HRbSbSc (space group P3m1) / PET-OMat-S (machine-learned potential) / atomic volume 32.3 Å³/atom
Hf3PdAg2 (space group P4/mmm) / r2SCAN+D3(BJ)-ATM / formation energy from the elements -0.11 eV atom⁻¹
GeSi2 (space group P-3m1), +3% isotropic strain within the (0001) plane / WC / strain energy per atom 22.39 meV per atom / average in-plane normal stress (+ tensile, − compressive) 5.442 GPa
Mg2PbSe4Sn (space group P2/m) / r2SCAN / calculated direct band gap 0.881 eV
AlO5SSbZn2 (space group P1) / MACE-MPA-0+D3(BJ) (machine-learned potential) / formation energy from the elements -1.71 eV atom⁻¹
AgCo2NbNi2 (space group Imm2) / HSE06 / D(E) averaged from about 0.4 eV below to about 0.4 eV above E_F 0.374 states/eV per atom / spin polarisation near the Fermi level -1.74 % / max. atomic spin moment m_s 2.053 μB
AgCo2Y (space group P4/mmm) / LDA / atomic volume 14.7 Å³/atom
AsBr2Ca3Cl (space group P4/mmm) / PBEsol+D3(BJ) / calculated E_gap 1.58 eV